DFT results

Compound; Symmetry; Theory; Result
orthorhombic Y2S2Te; #71; PET-OMat-S (machine-learned potential); "VRH shear modulus G 22.05 GPa; Hill-averaged Young's modulus 57.24 GPa; Poisson's ratio ν_H in the Hill approximation 0.298; polycrystalline longitudinal sound velocity 4.359 km/s; transverse wave speed c_T in a polycrystalline solid 2.339 km/s; Debye temperature Θ_D from the average sound velocity 249.0 K"
SrSiAs2O8; C2/m; SevenNet-l3i5+D3(BJ) (machine-learned potential); "VRH shear modulus G 51.84 GPa; Hill-averaged Young's modulus 125.9 GPa; Poisson's ratio ν_H in the Hill approximation 0.215; polycrystalline longitudinal sound velocity 5.765 km/s; transverse wave speed c_T in a polycrystalline solid 3.475 km/s; Debye temperature Θ_D from the average sound velocity 490.5 K"
cubic Cr12SnSi3; #202; MACE-MPA-0 (machine-learned potential); "VRH shear modulus G 116.4 GPa; Hill-averaged Young's modulus 297.2 GPa; highest phonon frequency at q = 0 for the cell used in the calculation 355.3 cm^-1; mixing enthalpy with respect to Pm-3n Cr3Si and Pm-3n Cr3Sn 10.35 meV atom⁻¹; Poisson's ratio ν_H in the Hill approximation 0.277; polycrystalline longitudinal sound velocity 7.233 km/s"
tetragonal Nb2Ni; #129; MACE-MPA-0 (machine-learned potential); "VRH shear modulus G 65.45 GPa; Hill-averaged Young's modulus 175.8 GPa; elastic stiffness coefficient c11 258.9 GPa; elastic stiffness coefficient c12 155.5 GPa; elastic stiffness coefficient c13 133.0 GPa; elastic stiffness coefficient c33 326.7 GPa"